Relaxed structures from a DFT study of Si on C's site near the interface of SiO2 on 4H-SiC(11-20)

They can include metastable forms and reference structures, such as a clean host or a free molecule. Learned potentials proposed many of the starting structures, and made any amorphous part.

A periodic cell (C159H8O114Si213, charge +1, net moment 1 μB), relaxed in HSE06:
494
Lattice="10.6618 10.0772 0 -10.6618 10.0772 0 0.455 0.5969 26.1351" pbc="T T T"
C -2.557 12.191 0.535
C 8.107 12.193 0.534
C -4.247 9.521 0.613
C 6.423 9.519 0.608
Si -7.86 10.23 0.624
Si 2.801 10.231 0.595
C -7.834 12.152 0.59
C 2.829 12.156 0.579
Si 4.574 5.187 0.724
C -6.109 7.078 0.661
C 4.553 7.075 0.655
C -0.609 7.222 0.747
Si -4.317 7.623 0.667
Si 6.346 7.62 0.664
C 1.08 9.515 0.741
Si -2.546 10.288 0.72
Si 8.123 10.289 0.717
Si 4.575 15.269 0.723
C -0.608 17.298 0.746
Si 1.026 2.635 0.77
C 0.937 4.531 0.786
C -4.323 4.598 0.827
Si -0.736 5.354 0.794
C -9.58 9.513 0.752
Si 1.026 12.715 0.766
Si -4.33 12.803 0.775
Si 6.335 12.806 0.77
C 0.937 14.609 0.786
C -4.324 14.673 0.83
Si -0.737 15.43 0.795
Si 1.177 7.671 0.891
Si 1.178 17.747 0.895
Si -1.638 2.73 2.137
Si 5.454 10.226 2.146
Si -1.641 12.806 2.138
Si 0.131 0.171 2.222
C 3.686 4.549 2.242
C -3.388 7.109 2.225
C 7.274 7.107 2.225
Si -6.939 7.714 2.248
Si 3.723 7.71 2.237
Si -1.613 7.772 2.235
C -6.986 9.615 2.195
C 3.68 9.615 2.154
C -1.648 9.659 2.233
C 9.02 9.658 2.23
Si -5.213 10.225 2.159
Si 0.123 10.249 2.212
Si -6.963 12.741 2.184
Si 3.702 12.749 2.171
C 3.688 14.631 2.242
Si -1.611 17.848 2.235
C 0.122 2.054 2.263
C -1.632 4.62 2.275
Si -3.408 5.227 2.311
Si 1.914 5.161 2.29
C -5.2 12.112 2.262
C 0.12 12.133 2.259
C 5.464 12.114 2.257
C -1.633 14.696 2.276
Si 1.915 15.24 2.29
Si -3.409 15.3 2.314
C 1.987 7.033 2.375
C 1.988 17.108 2.377
C -4.308 9.617 3.723
C 6.363 9.617 3.716
Si -7.857 10.239 3.744
Si 2.804 10.246 3.68
Si 8.134 10.274 3.749
C -7.868 12.128 3.737
C 2.796 12.14 3.725
C -2.529 12.165 3.721
C 8.136 12.166 3.72
Si 1.016 2.677 3.79
C -4.31 4.576 3.814
C 1.019 4.559 3.82
Si -0.747 5.213 3.807
Si 4.58 5.192 3.777
C -6.045 7.106 3.774
C -0.742 7.115 3.786
C 4.615 7.095 3.767
Si -4.279 7.735 3.763
Si 1.038 7.718 3.82
Si 6.383 7.729 3.762
C -9.628 9.606 3.76
C 1.028 9.612 3.753
Si -2.542 10.273 3.753
Si -4.312 12.755 3.782
Si 1.012 12.76 3.786
Si 6.355 12.765 3.773
C -4.312 14.646 3.817
C 1.02 14.639 3.821
Si -0.748 15.289 3.808
Si 4.584 15.289 3.774
C -0.741 17.19 3.784
Si 1.04 17.796 3.822
C 3.696 9.612 5.203
C 0.131 2.053 5.322
Si -1.638 2.696 5.283
C 3.685 4.549 5.306
C -1.642 4.581 5.332
Si -3.415 5.216 5.33
Si 1.916 5.191 5.338
C -3.406 7.108 5.31
C 1.927 7.094 5.348
C 7.261 7.1 5.307
Si -6.959 7.724 5.307
Si -1.637 7.732 5.314
Si 3.702 7.711 5.294
C -6.971 9.611 5.292
C -1.663 9.622 5.293
C 9.031 9.621 5.284
Si -10.514 10.242 5.299
Si -5.195 10.24 5.283
Si 0.103 10.249 5.281
Si 5.469 10.259 5.255
C -5.196 12.13 5.316
C 0.124 12.138 5.32
C 5.462 12.149 5.312
Si -6.978 12.742 5.285
Si -1.649 12.771 5.289
Si 3.689 12.8 5.26
C -1.64 14.657 5.333
C 3.693 14.674 5.308
Si -3.415 15.277 5.334
Si 1.913 15.29 5.336
C 1.924 17.181 5.35
Si -1.631 17.807 5.311
Si 2.704 10.358 6.591
Si 4.597 5.146 6.826
C 4.614 7.024 6.798
C -6.075 7.103 6.845
Si -4.299 7.728 6.844
Si 6.37 7.703 6.839
C -9.639 9.615 6.85
C -4.308 9.614 6.833
C 0.985 9.616 6.829
C 6.389 9.609 6.795
Si -7.859 10.239 6.836
Si -2.533 10.246 6.842
Si 8.175 10.255 6.815
C -7.865 12.132 6.833
C -2.527 12.136 6.839
C 8.132 12.145 6.833
C 2.778 12.209 6.789
Si 6.363 12.796 6.83
Si 1.018 2.672 6.858
C -4.304 4.592 6.864
C 1.019 4.556 6.866
Si -0.751 5.206 6.861
C -0.744 7.105 6.854
Si 1.033 7.716 6.865
Si -4.305 12.745 6.855
Si 0.997 12.796 6.853
C -4.293 14.628 6.866
C 1.016 14.672 6.872
Si -0.757 15.295 6.863
Si 4.579 15.29 6.853
C -0.749 17.189 6.855
Si 1.031 17.804 6.87
C 0.126 2.061 8.407
Si -1.644 2.693 8.386
C -1.64 4.578 8.395
C 3.694 4.566 8.393
Si -3.412 5.216 8.399
Si 1.891 5.155 8.409
C 1.884 7.042 8.405
C -3.407 7.107 8.383
C 7.25 7.096 8.383
Si 3.72 7.41 8.379
Si -6.965 7.726 8.378
Si -1.631 7.729 8.391
C -6.976 9.611 8.378
C -1.642 9.619 8.384
Si 3.642 9.572 8.394
C 9.014 9.621 8.381
Si -5.2 10.239 8.378
Si 0.129 10.264 8.398
Si 5.75 10.355 8.365
C -5.2 12.132 8.395
C 0.136 12.156 8.409
C 5.493 12.186 8.393
Si -6.979 12.747 8.377
Si -1.648 12.766 8.388
Si 3.666 12.759 8.379
C 3.69 14.647 8.393
C -1.64 14.656 8.395
Si -3.416 15.27 8.399
Si 1.912 15.291 8.408
C 1.921 17.183 8.402
Si -1.636 17.805 8.389
Si 0.138 20.324 8.391
C -4.299 4.591 9.942
Si -0.747 5.206 9.93
C -6.07 7.1 9.902
C -0.74 7.102 9.928
Si -4.294 7.728 9.918
Si 1.031 7.721 9.948
Si 6.372 7.702 9.922
C -9.649 9.621 9.935
C -4.316 9.616 9.92
C 6.366 9.61 9.949
Si -7.868 10.238 9.92
Si -2.54 10.243 9.924
Si 8.163 10.253 9.94
C -7.875 12.129 9.907
C -2.535 12.136 9.927
C 8.122 12.144 9.93
Si -4.312 12.746 9.941
C -4.288 14.629 9.94
C 1.02 14.676 9.95
Si -0.753 15.295 9.927
Si 4.582 15.288 9.933
C -0.743 17.188 9.923
Si 1.033 17.807 9.936
Si 1.012 2.675 9.96
C 1.023 4.558 9.957
Si 4.6 5.146 9.961
C 4.616 7.022 9.953
C 0.957 9.623 9.973
C 2.766 12.202 9.952
Si 0.991 12.8 9.969
Si 6.355 12.794 9.965
Si 2.677 10.347 10.176
C -3.383 7.108 11.448
Si -6.957 7.715 11.434
Si -6.997 12.741 11.446
C 0.11 2.075 11.519
Si -1.656 2.694 11.475
C 3.691 4.54 11.48
C -1.629 4.58 11.461
Si -3.404 5.216 11.477
Si 1.929 5.2 11.486
C 1.929 7.1 11.471
C 7.282 7.103 11.45
Si -1.615 7.735 11.469
Si 3.701 7.703 11.453
C -6.985 9.602 11.458
C -1.679 9.62 11.473
C 9.015 9.62 11.47
Si -5.22 10.248 11.459
Si 0.078 10.262 11.512
Si 5.435 10.268 11.487
C -5.217 12.138 11.483
C 0.103 12.163 11.525
C 5.439 12.157 11.488
Si -1.667 12.771 11.472
Si 3.665 12.795 11.471
C -1.629 14.658 11.46
C 3.698 14.663 11.477
Si -3.405 15.278 11.474
Si 1.926 15.298 11.487
C 1.929 17.187 11.464
Si -1.609 17.809 11.467
Si 0.129 20.334 11.484
C 3.675 9.605 11.567
C -6.011 7.044 12.905
C 4.648 7.035 12.918
C -7.931 12.105 12.92
C 2.731 12.118 12.937
C -4.284 4.576 13.025
Si -0.711 5.233 12.977
Si 4.595 5.154 13.02
C -0.708 7.115 13.008
Si -4.279 7.744 12.961
Si 1.071 7.746 13.027
Si 6.382 7.739 12.964
C -4.366 9.632 12.995
C 0.989 9.624 13.028
C 6.304 9.634 13.002
Si -7.897 10.229 12.996
Si -2.593 10.229 13.004
Si 8.084 10.23 13
C -2.583 12.126 13.001
C 8.083 12.127 12.999
Si -4.337 12.762 13.043
C -4.286 14.646 13.023
Si 4.6 15.25 13.019
Si -0.712 15.31 12.975
C -0.705 17.191 13.004
Si 1.075 17.822 13.018
C 0.999 19.696 13.014
Si 1.016 2.722 13.071
C 1.08 4.621 13.056
Si 2.757 10.237 13.081
Si 1.011 12.807 13.079
Si 6.331 12.771 13.051
C 1.081 14.703 13.055
Si -1.684 2.735 14.447
Si -6.803 7.688 14.403
Si 3.859 7.686 14.42
Si -7.096 12.671 14.442
Si -1.69 12.813 14.448
C -1.627 4.614 14.48
Si -3.375 5.307 14.503
C -3.402 7.165 14.504
C 2.076 7.211 14.545
C 7.264 7.162 14.503
Si -1.644 7.703 14.533
C -6.952 9.527 14.494
C -1.682 9.56 14.481
C 8.989 9.558 14.472
Si 0.025 10.221 14.529
Si 10.697 10.22 14.516
Si 3.571 12.684 14.456
C -1.627 14.691 14.479
Si -3.377 15.379 14.5
C 2.076 17.289 14.536
Si -1.639 17.779 14.529
C 0.059 2.041 14.597
C 3.721 4.496 14.595
Si 1.993 5.328 14.605
C 3.706 9.53 14.557
Si -5.224 10.225 14.584
Si 5.444 10.226 14.603
C -5.309 12.121 14.569
C 0.054 12.119 14.603
C 5.359 12.125 14.576
C 3.726 14.584 14.596
Si 1.993 15.411 14.604
H -2.178 9.93 15.385
H 8.498 9.932 15.377
H -7.791 12.159 15.639
O -5.903 7.271 15.734
O 4.769 7.26 15.741
H 2.881 12.167 15.653
O 0.958 5.06 15.826
O -7.609 9.483 15.798
O -4.466 9.471 15.832
O 6.212 9.465 15.84
O 0.959 15.138 15.826
O -0.959 17.002 15.847
O -4.229 5.014 15.861
Si -0.646 5.318 15.916
O -0.963 6.925 15.85
O 3.082 9.442 15.874
O 0.576 9.473 15.866
O -5.19 12.769 15.863
O 5.471 12.779 15.869
O -4.232 15.084 15.857
Si -0.646 15.395 15.915
O 0.559 19.544 15.863
O 0.333 2.441 15.981
Si -4.37 7.828 15.977
Si 6.301 7.819 15.981
Si 1.781 8.4 15.989
O -2.211 12.425 15.968
O 8.455 12.421 15.966
O 0.329 12.519 15.987
Si -5.673 14.356 15.995
Si 4.99 14.368 15.997
Si 1.782 18.489 15.966
Si -0.975 2.813 16.943
Si -0.981 12.893 16.945
O -1.061 4.43 17.216
O -1.062 14.511 17.216
O 4.358 4.598 17.429
O -3.727 7.5 17.43
O 6.949 7.489 17.431
O 1.631 7.598 17.367
O 4.355 14.688 17.429
O 1.659 17.695 17.353
O -0.967 2.077 18.341
O -0.977 12.157 18.343
Si -3.511 8.127 18.922
Si 7.159 8.12 18.922
Si 1.703 7.799 18.967
O -2.072 8.881 18.983
O 8.592 8.883 18.984
Si -6.121 14.36 18.995
Si 4.54 14.362 18.993
Si 1.714 17.878 18.954
O 5.839 9.032 19.147
O -7.375 8.049 19.233
O 3.277 8.053 19.232
O -4.823 9.049 19.151
O -6.661 12.894 19.301
O 3.984 12.899 19.291
O 0.609 18.997 19.347
O 0.605 8.924 19.355
O -4.561 14.42 19.379
O 6.102 14.406 19.368
O -6.95 10.441 19.625
O 3.726 10.445 19.623
O 1.383 16.558 19.837
Si -1.343 2.125 19.908
O 3.713 5.328 19.875
O 1.374 6.484 19.857
Si -6.269 9.029 19.865
Si 4.393 9.025 19.861
Si -1.351 12.204 19.911
O 3.727 15.41 19.883
Si -0.847 9.22 20.008
Si -0.84 19.295 20.005
O -3.473 7.083 20.144
O 7.205 7.077 20.144
O -2.899 12.555 20.136
O 7.77 12.553 20.131
O 1.716 2 20.265
Si -7.358 11.826 20.258
Si 3.303 11.827 20.253
O 1.713 12.069 20.265
O 9.677 10.749 20.459
O -0.995 10.75 20.462
Si 6.875 13.782 20.645
O -0.49 3.21 20.737
O -0.492 13.287 20.736
Si -3.791 13.785 20.653
Si 2.45 5.71 20.797
Si 2.453 15.791 20.791
Si 0.991 2.986 21.317
O -2.929 4.876 21.33
Si 0.991 13.064 21.312
O -2.925 14.948 21.34
O 1.742 4.408 21.412
O -0.945 8.421 21.398
O -6.08 8.657 21.423
O 4.582 8.653 21.419
O 1.743 14.486 21.4
O -0.936 18.5 21.397
Si -3.494 6.359 21.588
Si -3.484 16.434 21.589
O -6.934 11.86 21.812
O 3.73 11.867 21.807
O -4.846 13.318 21.759
O 5.823 13.315 21.754
O 3.019 6.61 22.02
O 3.012 16.694 22.017
O -5.011 6.371 22.162
O 5.659 6.37 22.156
Si -6.262 7.372 22.385
Si 4.406 7.368 22.382
O -2.56 7.012 22.732
Si -5.654 12.287 22.677
Si 5.01 12.29 22.672
O -2.552 17.091 22.733
O 1.013 2.311 22.797
Si -1.678 8.357 22.826
O 1.014 12.394 22.795
Si -1.671 18.438 22.824
O -4.752 11.009 23.006
O 5.909 11.011 23.007
O 7.998 9.585 23.149
O -2.669 9.582 23.153
O -6.265 7.885 23.914
O 4.404 7.876 23.911
Si -3.464 10.743 23.94
Si 7.201 10.744 23.937
O -0.535 8.275 23.975
O -2.574 12.1 23.956
O 8.088 12.102 23.955
O -6.124 12.981 24.045
O 4.54 12.992 24.038
O -0.528 18.357 23.974
O -0.614 3.774 24.071
O -0.618 13.851 24.07
Si 0.863 3.135 24.175
Si 0.861 13.217 24.171
O 2.227 4.02 24.363
O 2.224 14.105 24.357
O -3.063 4.556 24.458
O -3.065 14.632 24.46
Si -2.008 3.304 24.765
Si -2.011 13.38 24.766
Si 3.643 3.663 25.131
Si 3.642 13.749 25.123
Si -6.702 8.347 25.383
Si 3.96 8.343 25.375
Si -0.361 8.974 25.411
O -4.178 10.474 25.399
O 6.488 10.471 25.396
Si -0.354 19.053 25.412
O 4.323 5.087 25.546
Si -2.887 5.79 25.521
O -3.209 7.409 25.481
O 7.455 7.406 25.481
O 0.966 9.947 25.538
O -6.789 9.982 25.491
O 3.865 9.98 25.462
O -1.511 10.107 25.542
O 9.157 10.11 25.538
O 4.323 15.171 25.544
Si -2.888 15.864 25.523
O 0.972 20.026 25.546
O 0.767 2.449 25.644
O 0.769 12.528 25.639
O -1.281 5.645 25.699
O 2.475 7.738 25.714
H -4.647 12.964 25.746
H 6.017 12.964 25.743
O -1.281 15.719 25.7
O 2.475 17.817 25.717
H 1.917 5.526 26.05
H 1.916 15.607 26.05

A periodic cell (C159H8O114Si213), relaxed in HSE06:
494
Lattice="10.6618 10.0772 0 -10.6618 10.0772 0 0.455 0.5969 26.1351" pbc="T T T"
C -2.559 12.192 0.535
C 8.106 12.192 0.536
C -4.249 9.521 0.612
C 6.42 9.519 0.613
Si -7.863 10.229 0.625
Si 2.8 10.23 0.6
C -7.837 12.151 0.59
C 2.826 12.155 0.581
Si 4.572 5.187 0.727
C -6.111 7.077 0.661
C 4.551 7.075 0.656
C -0.612 7.222 0.747
Si -4.319 7.621 0.668
Si 6.345 7.62 0.669
C 1.077 9.515 0.742
Si -2.548 10.287 0.72
Si 8.121 10.287 0.722
Si 4.573 15.267 0.727
C -0.611 17.298 0.747
Si 1.024 2.635 0.774
C 0.935 4.531 0.787
C -4.325 4.596 0.829
Si -0.739 5.353 0.797
C -9.583 9.512 0.752
Si 1.024 12.714 0.77
Si -4.332 12.804 0.777
Si 6.333 12.804 0.777
C 0.935 14.609 0.787
C -4.325 14.673 0.831
Si -0.739 15.429 0.798
Si 1.175 7.671 0.894
Si 1.175 17.746 0.897
Si -1.64 2.729 2.143
Si -1.643 12.805 2.141
Si 0.13 0.17 2.225
C 3.684 4.549 2.243
C -3.39 7.109 2.225
C 7.272 7.107 2.227
Si -6.941 7.713 2.249
Si 3.721 7.711 2.243
Si -1.615 7.772 2.237
C -6.988 9.614 2.192
C 3.676 9.615 2.157
C -1.652 9.659 2.23
C 9.019 9.657 2.231
Si -5.217 10.225 2.158
Si 0.122 10.248 2.215
Si 5.452 10.224 2.155
Si -6.965 12.742 2.187
Si 3.699 12.746 2.179
C 3.687 14.63 2.243
Si -1.613 17.848 2.239
C 0.12 2.054 2.264
C -1.633 4.62 2.276
Si -3.41 5.225 2.315
Si 1.913 5.161 2.293
C -5.202 12.112 2.261
C 0.118 12.132 2.26
C 5.462 12.113 2.261
C -1.635 14.696 2.277
Si 1.914 15.238 2.294
Si -3.411 15.301 2.318
C 1.985 7.033 2.375
C 1.987 17.107 2.377
C -4.314 9.617 3.718
C 6.361 9.618 3.721
Si -7.857 10.239 3.744
Si 2.802 10.244 3.694
C -7.868 12.128 3.737
C 2.794 12.139 3.727
C -2.532 12.165 3.72
C 8.135 12.165 3.722
Si 1.016 2.677 3.793
C -4.311 4.574 3.815
C 1.018 4.559 3.82
Si -0.748 5.214 3.809
Si 4.578 5.195 3.781
C -6.048 7.104 3.773
C -0.745 7.115 3.785
C 4.613 7.096 3.768
Si -4.283 7.735 3.764
Si 1.036 7.72 3.824
Si 6.381 7.732 3.767
C -9.624 9.605 3.758
C 1.022 9.612 3.752
Si -2.55 10.273 3.752
Si 8.134 10.272 3.757
Si -4.313 12.757 3.784
Si 1.011 12.757 3.791
Si 6.352 12.761 3.784
C -4.314 14.647 3.818
C 1.018 14.638 3.822
Si -0.749 15.289 3.811
Si 4.582 15.285 3.779
C -0.741 17.189 3.784
Si 1.04 17.795 3.824
C 3.69 9.613 5.21
C 0.133 2.052 5.321
Si -1.637 2.694 5.288
C -1.642 4.581 5.33
C 3.684 4.551 5.307
Si -3.416 5.216 5.332
Si 1.915 5.194 5.341
C -3.41 7.108 5.307
C 1.924 7.095 5.349
C 7.261 7.101 5.308
Si -6.96 7.723 5.308
Si -1.642 7.734 5.314
Si 3.7 7.717 5.301
C -6.971 9.611 5.29
C -1.678 9.623 5.284
C 9.043 9.623 5.282
Si -10.511 10.241 5.298
Si -5.198 10.24 5.283
Si 0.088 10.245 5.282
Si 5.469 10.254 5.277
C -5.197 12.13 5.316
C 0.119 12.138 5.319
C 5.463 12.148 5.32
Si -6.978 12.745 5.287
Si -1.65 12.771 5.29
Si 3.686 12.789 5.271
C -1.642 14.658 5.333
C 3.692 14.669 5.31
Si -3.417 15.282 5.337
Si 1.914 15.286 5.339
C 1.924 17.179 5.349
Si -1.631 17.811 5.314
Si 2.677 10.33 6.622
Si 4.595 5.156 6.83
C 4.611 7.03 6.801
C -6.076 7.102 6.843
Si -4.301 7.727 6.844
Si 6.368 7.722 6.842
C -9.635 9.615 6.849
C -4.312 9.614 6.831
C 0.951 9.616 6.81
C 6.422 9.617 6.791
Si -7.859 10.239 6.836
Si -2.537 10.245 6.839
Si 8.174 10.251 6.815
C -7.863 12.131 6.833
C -2.53 12.137 6.838
C 8.14 12.147 6.832
C 2.773 12.201 6.792
Si 6.369 12.792 6.846
Si 1.019 2.672 6.858
C -4.3 4.595 6.861
C 1.017 4.553 6.863
Si -0.753 5.206 6.861
C -0.752 7.103 6.851
Si 1.024 7.721 6.866
Si -4.306 12.749 6.856
Si 1.001 12.791 6.853
C -4.295 14.631 6.867
C 1.015 14.67 6.872
Si -0.756 15.296 6.864
Si 4.581 15.285 6.855
C -0.748 17.189 6.855
Si 1.031 17.804 6.871
C 0.132 2.061 8.407
Si -1.641 2.69 8.386
C -1.638 4.578 8.394
C 3.691 4.566 8.392
Si -3.411 5.216 8.399
Si 1.887 5.159 8.407
C 1.874 7.034 8.402
C -3.409 7.108 8.382
C 7.252 7.101 8.382
Si 3.698 7.442 8.376
Si -6.965 7.724 8.377
Si -1.635 7.73 8.389
C -6.975 9.611 8.377
C -1.651 9.619 8.382
Si 3.682 9.594 8.383
C 9.026 9.623 8.382
Si -5.201 10.24 8.378
Si 0.123 10.259 8.392
Si 5.707 10.332 8.378
C -5.2 12.133 8.395
C 0.133 12.154 8.407
C 5.508 12.203 8.395
Si 3.683 12.745 8.376
Si -6.978 12.751 8.376
Si -1.647 12.767 8.386
C 3.691 14.645 8.392
C -1.64 14.657 8.394
Si -3.416 15.278 8.399
Si 1.916 15.287 8.406
C 1.922 17.182 8.402
Si -1.636 17.811 8.389
Si 0.14 20.323 8.392
C -4.294 4.595 9.944
Si -0.747 5.207 9.928
C 4.615 7.03 9.944
C -6.069 7.099 9.901
C -0.744 7.102 9.927
Si -4.295 7.727 9.917
Si 1.027 7.724 9.94
Si 6.374 7.723 9.92
C -9.643 9.621 9.936
C -4.318 9.616 9.92
Si -7.866 10.238 9.919
Si -2.542 10.244 9.922
Si 8.169 10.249 9.947
C -7.872 12.129 9.907
C -2.537 12.137 9.926
C 8.133 12.146 9.931
C 2.766 12.196 9.947
Si -4.311 12.751 9.94
Si 6.364 12.793 9.95
C -4.289 14.632 9.938
C 1.021 14.674 9.948
Si -0.75 15.296 9.925
Si 4.586 15.284 9.929
C -0.74 17.188 9.922
Si 1.034 17.808 9.935
Si 1.014 2.676 9.959
C 1.023 4.556 9.956
Si 4.599 5.157 9.954
C 0.942 9.623 9.976
C 6.415 9.62 9.962
Si 0.997 12.796 9.964
Si 2.668 10.328 10.142
C -3.383 7.11 11.448
C 7.286 7.104 11.448
Si -6.955 7.714 11.432
Si 3.704 7.709 11.442
Si -6.995 12.744 11.443
C 0.116 2.076 11.521
Si -1.651 2.694 11.47
C 3.693 4.543 11.476
C -1.626 4.582 11.462
Si -3.402 5.217 11.474
Si 1.931 5.203 11.481
C 1.93 7.102 11.465
Si -1.616 7.737 11.466
C -6.982 9.602 11.459
C -1.685 9.622 11.474
C 9.036 9.622 11.475
Si -5.22 10.25 11.458
Si 0.075 10.26 11.503
Si 5.447 10.264 11.468
C -5.216 12.139 11.483
C 0.102 12.162 11.523
C 5.444 12.157 11.481
Si -1.665 12.771 11.468
Si 3.669 12.786 11.46
C -1.627 14.659 11.458
C 3.701 14.659 11.473
Si -3.403 15.283 11.469
Si 1.93 15.295 11.483
C 1.932 17.186 11.464
Si -1.605 17.814 11.466
Si 0.137 20.333 11.488
C 3.678 9.607 11.552
C -6.009 7.043 12.904
C 4.65 7.037 12.912
C -7.927 12.106 12.92
C 2.733 12.117 12.932
C -4.281 4.575 13.024
Si -0.709 5.234 12.972
Si 4.598 5.158 13.012
C -0.707 7.117 13.005
Si -4.278 7.745 12.958
Si 1.074 7.748 13.019
Si 6.385 7.742 12.957
C -4.367 9.633 12.996
C 0.99 9.625 13.023
C 6.308 9.635 12.998
Si -7.891 10.23 12.997
Si -2.593 10.23 13.001
Si 8.09 10.229 12.994
C -2.583 12.127 12.999
C 8.087 12.127 12.997
Si -4.335 12.764 13.04
Si 6.333 12.768 13.04
C -4.284 14.647 13.021
Si 4.603 15.247 13.012
Si -0.709 15.31 12.971
C -0.701 17.191 13.004
Si 1.078 17.823 13.016
C 1.009 19.697 13.019
Si 1.02 2.723 13.068
C 1.083 4.622 13.054
Si 2.762 10.236 13.063
Si 1.014 12.805 13.072
C 1.083 14.702 13.053
Si -1.682 2.735 14.443
Si -6.8 7.688 14.401
Si 3.862 7.688 14.411
Si -7.093 12.673 14.439
Si 3.574 12.682 14.447
Si -1.688 12.813 14.444
C -1.624 4.615 14.478
Si -3.374 5.307 14.499
C -3.4 7.166 14.503
C 2.078 7.212 14.539
C 7.266 7.163 14.501
Si -1.641 7.705 14.528
C -6.946 9.528 14.495
C 3.709 9.531 14.547
C -1.68 9.561 14.478
C 8.993 9.559 14.472
Si 0.028 10.221 14.521
Si 10.701 10.22 14.514
C -1.625 14.692 14.476
Si -3.375 15.382 14.495
C 2.08 17.288 14.535
Si -1.636 17.78 14.525
C 0.062 2.042 14.596
C 3.724 4.498 14.592
Si 1.994 5.33 14.599
Si -5.221 10.226 14.583
Si 5.448 10.226 14.593
C -5.307 12.122 14.569
C 0.056 12.12 14.599
C 5.361 12.125 14.569
C 3.729 14.584 14.593
Si 1.995 15.409 14.599
H -2.173 9.932 15.384
H 8.502 9.932 15.377
H -7.786 12.163 15.638
O -5.901 7.272 15.735
O 4.769 7.263 15.737
H 2.887 12.17 15.65
O 0.962 5.063 15.823
O -0.961 6.927 15.849
O -7.607 9.484 15.799
O -4.462 9.472 15.833
O 6.211 9.467 15.837
O 0.962 15.14 15.823
O -0.958 17.003 15.847
O -4.227 5.018 15.861
Si -0.643 5.32 15.911
O 3.082 9.447 15.865
O 0.576 9.474 15.863
O -5.186 12.773 15.863
O 5.48 12.78 15.863
O -4.229 15.087 15.855
Si -0.644 15.396 15.909
O 0.561 19.545 15.865
O 0.337 2.441 15.982
Si -4.367 7.828 15.973
Si 6.302 7.822 15.973
Si 1.784 8.403 15.979
O -2.21 12.426 15.966
O 8.459 12.424 15.965
O 0.331 12.519 15.985
Si -5.671 14.36 15.988
Si 4.993 14.367 15.99
Si 1.784 18.49 15.961
Si -0.972 2.817 16.938
Si -0.979 12.895 16.94
O -1.055 4.434 17.214
O -1.058 14.513 17.213
O 4.362 4.601 17.425
O -3.728 7.501 17.43
O 6.943 7.493 17.429
O 1.635 7.603 17.361
O 4.359 14.682 17.426
O 1.662 17.697 17.351
O -0.97 2.084 18.34
O -0.979 12.161 18.341
Si -3.51 8.127 18.92
Si 7.156 8.122 18.919
Si 1.707 7.796 18.959
O -2.072 8.88 18.985
O 8.591 8.881 18.984
Si -6.12 14.355 18.988
Si 4.544 14.356 18.988
Si 1.716 17.875 18.951
O 5.839 9.039 19.149
O -7.373 8.044 19.236
O 3.281 8.047 19.23
O -4.821 9.051 19.155
O -6.664 12.888 19.291
O 3.994 12.891 19.29
O 0.61 18.992 19.35
O 0.608 8.92 19.356
O -4.561 14.41 19.377
O 6.105 14.404 19.369
O -6.955 10.437 19.625
O 3.714 10.438 19.624
O 1.378 6.479 19.848
O 1.386 16.553 19.832
Si -1.343 2.126 19.906
O 3.716 5.32 19.875
Si -6.269 9.027 19.866
Si 4.391 9.023 19.86
Si -1.348 12.204 19.908
O 3.728 15.399 19.883
Si -0.844 9.219 20.007
Si -0.84 19.294 20.004
O -3.473 7.081 20.142
O 7.198 7.079 20.142
O 7.77 12.55 20.138
O -2.897 12.551 20.142
O 1.715 2 20.266
Si -7.358 11.826 20.255
Si 3.304 11.825 20.254
O 1.715 12.074 20.265
O 9.68 10.749 20.454
O -0.988 10.751 20.457
Si 6.874 13.78 20.648
O -0.491 3.209 20.739
O -0.491 13.288 20.735
Si -3.79 13.783 20.654
Si 2.452 5.708 20.793
Si 2.455 15.788 20.788
Si 0.991 2.986 21.319
O -2.931 4.875 21.332
Si 0.991 13.065 21.314
O -2.926 14.951 21.335
O 1.74 4.409 21.41
O -0.943 8.424 21.399
O -6.08 8.657 21.424
O 4.58 8.652 21.419
O 1.741 14.488 21.402
O -0.939 18.501 21.398
Si -3.494 6.359 21.587
Si -3.487 16.436 21.587
O -6.931 11.863 21.807
O 3.731 11.862 21.807
O -4.844 13.321 21.763
O 5.82 13.315 21.755
O 3.018 6.61 22.015
O 3.013 16.694 22.013
O -5.011 6.371 22.16
O 5.656 6.37 22.156
Si -6.262 7.373 22.387
Si 4.404 7.368 22.383
O -2.56 7.015 22.728
Si -5.654 12.289 22.678
Si 5.008 12.289 22.676
O -2.555 17.093 22.729
O 1.014 2.312 22.799
Si -1.678 8.36 22.826
O 1.014 12.395 22.795
Si -1.674 18.44 22.826
O -4.752 11.01 23.006
O 5.909 11.012 23.009
O -2.67 9.585 23.149
O 7.994 9.586 23.149
O -6.268 7.885 23.914
O 4.399 7.876 23.911
Si -3.464 10.745 23.942
Si 7.2 10.745 23.943
O -0.537 8.276 23.976
O -2.577 12.103 23.956
O 8.087 12.104 23.957
O -6.128 12.981 24.044
O 4.535 12.992 24.038
O -0.532 18.358 23.975
O -0.617 3.772 24.071
O -0.62 13.85 24.068
Si 0.862 3.136 24.178
Si 0.86 13.218 24.174
O 2.226 4.021 24.362
O 2.223 14.106 24.357
O -3.063 4.557 24.459
O -3.065 14.634 24.46
Si -2.01 3.304 24.771
Si -2.013 13.381 24.77
Si 3.641 3.663 25.134
Si 3.64 13.748 25.128
Si -6.704 8.345 25.386
Si 3.957 8.343 25.378
Si -0.363 8.975 25.414
O -4.18 10.472 25.397
O 6.485 10.471 25.399
Si -0.359 19.053 25.416
O 4.322 5.087 25.546
Si -2.889 5.788 25.526
O -3.211 7.407 25.481
O 7.453 7.406 25.482
O 0.962 9.948 25.538
O -6.792 9.982 25.49
O 3.862 9.98 25.462
O -1.516 10.107 25.539
O 9.152 10.11 25.538
O 4.322 15.17 25.544
Si -2.889 15.865 25.528
O 0.967 20.027 25.546
O 0.766 2.45 25.645
O 0.767 12.53 25.64
O -1.282 5.644 25.7
O 2.472 7.739 25.714
H -4.648 12.967 25.746
H 6.017 12.965 25.746
O -1.282 15.718 25.701
O 2.472 17.817 25.716
H 1.914 5.527 26.051
H 1.914 15.606 26.052
